Calculations on an O atom (bonded to 4 Zn; 3.47 Å from the defect) at an O vacancy (charge 0; the missing O was bonded to 4 Zn; nearest metals Zn at 1.5 Å, Zn at 1.8 Å, Zn at 1.9 Å, Zn at 3.2 Å and Zn at 3.3 Å) in amorphous InGaZnO_x (In/Ga/Zn molar ratio 1/1/4) with r2SCAN (remark: such values missed their lab check; a learned potential made the glass; the sign means little, as η is near 1) yield a quadrupole coupling C_Q of ¹⁷O of 1.33 MHz and a field-gradient asymmetry η of 0.90.
With r2SCAN, we obtain for an O atom (neighbours Ga at 1.88 Å (which has 4 O), Ga at 1.90 Å (4 O), Ga at 1.99 Å (5 O); 3.3 Å from the defect) at an O vacancy (charge +2; the missing O was bonded to 1 In, 1 Ga and 1 Zn; nearest metals Zn at 2.4 Å, In at 2.5 Å, Ga at 2.8 Å, Zn at 3.1 Å and Zn at 3.3 Å) in amorphous In-Ga-Zn oxide (In:Ga:Zn = 1:3:2) (remark: such values missed their lab check; a learned potential made the glass) a quadrupole coupling C_Q of ¹⁷O of 4.43 MHz and a field-gradient asymmetry η of 0.26.
With r2SCAN, we obtain for an O atom (bonded to 1 In and 2 Ga; 3.02 Å from the defect) at an O vacancy (charge 0; the missing O was bonded to 2 In and 1 Ga; nearest metals In at 1.9 Å, In at 1.9 Å, Ga at 3.0 Å, In at 3.1 Å and Ga at 3.5 Å) in amorphous InGaZnO4 (remark: such values missed their lab check; a learned potential made the glass) a quadrupole coupling C_Q of ¹⁷O of 5.59 MHz and a field-gradient asymmetry η of 0.66.
With r2SCAN, we obtain for an O atom (bonded to 1 In and 3 Zn; 3.10 Å from the defect) at an O vacancy (charge 0; the missing O was bonded to 1 In, 1 Ga and 2 Zn; nearest metals Ga at 1.7 Å, In at 1.9 Å, Zn at 2.4 Å, Zn at 2.9 Å and Zn at 2.9 Å) in amorphous InGaZnO_x (In/Ga/Zn molar ratio 3/1/2) (remark: such values missed their lab check; a learned potential made the glass; includes a lasting rearrangement of the glass) a quadrupole coupling C_Q of ¹⁷O of -2.02 MHz and a field-gradient asymmetry η of 0.60.
Calculations on an O atom (neighbours In at 2.10 Å (which has 5 O), In at 2.17 Å (6 O), In at 2.18 Å (4 O), In at 2.42 Å (6 O); 2.59 Å from the defect) at interstitial H (charge -1; as H on metal; nearest metals In at 1.9 Å, In at 2.0 Å, Ga at 2.8 Å, In at 3.0 Å and In at 3.1 Å) in amorphous InGaZnO_x (In/Ga/Zn molar ratio 4/1/1) with r2SCAN (remark: such values missed their lab check; a learned potential made the glass; usually not the lowest form at this charge) yield a quadrupole coupling C_Q of ¹⁷O of 2.71 MHz and a field-gradient asymmetry η of 0.59.
Calculations on an O atom (bonded to 2 In and 1 Ga; 3.88 Å from the defect) at an O vacancy holding two H (charge 0; as two H on metals; the missing O was bonded to 3 In; nearest metals In at 1.7 Å, In at 2.3 Å, In at 2.3 Å, In at 3.1 Å and In at 3.6 Å) in amorphous In-Ga-Zn oxide (In:Ga:Zn = 10:1:1) with HSE06 on r2SCAN geometries (remark: such values missed their lab check; a learned potential made the glass) yield a quadrupole coupling C_Q of ¹⁷O of 6.10 MHz.
With HSE06 on r2SCAN geometries, we obtain for an O atom (bonded to 2 In and 1 Ga at 1.84 to 2.09 Å) in amorphous InGaZnO_x (In/Ga/Zn molar ratio 1/1/2) (sample 1, generated by quenching, no defect introduced) (remark: such values missed their lab check; a learned potential made the glass) a quadrupole coupling C_Q of ¹⁷O of 5.21 MHz.
With LAK on r2SCAN geometries, we obtain for an O atom (bonded to 4 In at 2.11 to 2.26 Å) in amorphous In-Ga oxide (In:Ga = 3:1) (defect-free, quenched sample 1) (remark: such values missed their lab check; a learned potential made the glass) a quadrupole coupling C_Q of ¹⁷O of -2.71 MHz.
Calculations on an O atom (bonded to 2 Ga and 1 Zn; 2.67 Å from the defect) at an O vacancy holding one H (charge +1; as H on metal; the missing O was bonded to 1 In, 2 Ga and 1 Zn; nearest metals Ga at 1.8 Å, In at 2.0 Å, Ga at 2.5 Å, Zn at 2.6 Å and Ga at 3.7 Å) in amorphous InGaZnO_x (In/Ga/Zn molar ratio 1/2/1) with r2SCAN (remark: such values missed their lab check; a learned potential made the glass) yield a quadrupole coupling C_Q of ¹⁷O of 4.95 MHz and a field-gradient asymmetry η of 0.40.
Calculations on an O atom (bonded to 1 In and 2 Ga at 1.85 to 2.14 Å) in amorphous In-Ga-O with In:Ga = 1:1 (sample 4, generated by quenching, no defect introduced) with r2SCAN (remark: such values missed their lab check; a learned potential made the glass) yield a quadrupole coupling C_Q of ¹⁷O of 6.22 MHz and a field-gradient asymmetry η of 0.12.
With LAK on r2SCAN geometries, we obtain for an O atom (of a hydroxyl; neighbours Ga at 2.08 Å (which has 5 O), Ga at 2.10 Å (5 O), Ga at 2.14 Å (5 O); H at 0.970 Å; 0.97 Å from the defect) at interstitial H (charge +1; as a hydroxyl; nearest metals Ga at 2.5 Å, Ga at 2.5 Å, Zn at 2.5 Å, Zn at 2.5 Å and Ga at 2.6 Å) in amorphous Ga-Zn oxide (Ga:Zn = 5:1) (remark: such values missed their lab check; a learned potential made the glass; includes a lasting rearrangement of the glass) a quadrupole coupling C_Q of ¹⁷O of -5.89 MHz and a field-gradient asymmetry η of 0.04.
With HSE06 on r2SCAN geometries, we obtain for an O atom (bonded to 4 In and 1 Zn; to 3 In and 1 Zn without the defect; 3.89 Å from the defect) at an O vacancy holding one H (charge -1; as H on metal; the missing O was bonded to 2 In and 1 Zn; nearest metals In at 1.6 Å, In at 1.8 Å, Zn at 2.3 Å, In at 3.2 Å and In at 3.3 Å) in amorphous In-Zn-O with In:Zn = 1:1 (remark: such values missed their lab check; a learned potential made the glass; the structure isn't a minimum in HSE06; it may ionize in a larger cell; metals trap two of the electrons, and in HSE06 such forms are almost never as stable as charge +1; the sign means little, as η is near 1) a quadrupole coupling C_Q of ¹⁷O of 1.35 MHz.
With HSE06 on r2SCAN geometries, we obtain for an O atom (bonded to 1 In, 1 Ga and 2 Zn at 1.90 to 2.19 Å) in amorphous InGaZnO_x (In/Ga/Zn molar ratio 1/3/6) (sample 1, generated by quenching, no defect introduced) (remark: such values missed their lab check; a learned potential made the glass) a quadrupole coupling C_Q of ¹⁷O of 1.55 MHz.
Calculations on an O atom (bonded to 2 In and 2 Zn; 3.01 Å from the defect) at an O vacancy (charge +2; the missing O was bonded to 1 In, 1 Ga and 2 Zn; nearest metals Zn at 2.1 Å, Zn at 2.2 Å, In at 2.4 Å, Ga at 2.5 Å and In at 3.0 Å) in amorphous InGaZnO_x (In/Ga/Zn molar ratio 2/1/3) with r2SCAN (remark: such values missed their lab check; a learned potential made the glass) yield a quadrupole coupling C_Q of ¹⁷O of 2.84 MHz and a field-gradient asymmetry η of 0.62.
With r2SCAN, we obtain for an O atom (bonded to 3 Ga; 2.61 Å from the defect) at an O vacancy holding one H (charge -1; as H on metal; the missing O was bonded to 3 Ga; nearest metals Ga at 1.1 Å, Ga at 1.6 Å, Ga at 2.5 Å, Ga at 3.1 Å and Ga at 3.4 Å) in amorphous Ga2O3 (remark: such values missed their lab check; a learned potential made the glass; metals trap two of the electrons, and in HSE06 such forms are almost never as stable as charge +1) a quadrupole coupling C_Q of ¹⁷O of 5.53 MHz and a field-gradient asymmetry η of 0.60.
Calculations on an O atom (bonded to 2 In and 2 Zn at 2.01 to 2.32 Å) in amorphous In-Ga-Zn oxide (In:Ga:Zn = 5:1:6) (defect-free, quenched sample 2) with HSE06 on r2SCAN geometries (remark: such values missed their lab check; a learned potential made the glass) yield a quadrupole coupling C_Q of ¹⁷O of 2.03 MHz.